First-principles data

At the transition-state theory on PBEsol with r2SCAN+rVV10's prefactor level, a single Ti atom adsorbed on Cu(100) (remark: the same calculation in r2SCAN+rVV10 missed its lab check on barriers; the prefactor is assumed, and may be tenfold off) shows a rate per path of exchange with a surface atom (25 °C) of 0.35 s⁻¹, a rate per path of exchange with a surface atom (100 °C) of 140 s⁻¹, a rate per path of exchange with a surface atom (250 °C) of 140000 s⁻¹ and a rate per path of exchange with a surface atom (400 °C) of 6.1e+06 s⁻¹.
At the transition-state theory on r2SCAN+rVV10 level, a single W adatom on Al-substituted Ta(110) (Al in 1/4 of the top layer) (remark: not checked against measurements; the added element's arrangement is assumed; the prefactor is assumed, and may be tenfold off) shows a rate per path of exchange with a surface atom (25 °C) of 1.7e-14 s⁻¹, a rate per path of exchange with a surface atom (100 °C) of 3.3e-09 s⁻¹, a rate per path of exchange with a surface atom (250 °C) of 0.0036 s⁻¹ and a rate per path of exchange with a surface atom (400 °C) of 8.1 s⁻¹.
According to transition-state theory on r2SCAN+rVV10 with PBEsol's prefactor, a single Mo adatom on Mo(100) (remark: this method missed its lab check on barriers; the search for paths was incomplete; a lower route may have been missed; a saddle lies slightly off the traced path; probably depends on the cell's size; the slab's magnetism may be an artefact; the prefactor is assumed, and may be tenfold off) has a rate per path of exchange with a surface atom (25 °C) of 2.9e-14 s⁻¹, a rate per path of exchange with a surface atom (100 °C) of 5e-09 s⁻¹, a rate per path of exchange with a surface atom (250 °C) of 0.0046 s⁻¹ and a rate per path of exchange with a surface atom (400 °C) of 9.4 s⁻¹.
According to transition-state theory on r2SCAN+rVV10, a single Ru adatom on Ga-substituted W(110) (Ga in 1/4 of the top layer) (remark: not checked against measurements; the added element's arrangement is assumed; the prefactor is assumed, and may be tenfold off) has a rate per path of exchange with a surface atom (25 °C) of 0.00016 s⁻¹, a rate per path of exchange with a surface atom (100 °C) of 0.26 s⁻¹, a rate per path of exchange with a surface atom (250 °C) of 1200 s⁻¹ and a rate per path of exchange with a surface atom (400 °C) of 130000 s⁻¹.
At the transition-state theory on r2SCAN+rVV10 level, a single adsorbed Al atom on Al(111) surface-alloyed with In to 25% of the top layer (remark: not checked against measurements; the added element's arrangement is assumed; the prefactor is assumed, and may be tenfold off) shows a rate per path of exchange with a surface atom (25 °C) of 4000 s⁻¹, a rate per path of exchange with a surface atom (100 °C) of 230000 s⁻¹, a rate per path of exchange with a surface atom (250 °C) of 2.4e+07 s⁻¹ and a rate per path of exchange with a surface atom (400 °C) of 3.1e+08 s⁻¹.